{"formula": "VSe", "sg": "P63/mmc", "xc": "HSE06", "remark": "not the ground state; doubtful", "computed VBM–CBM gap [eV]": 1.27}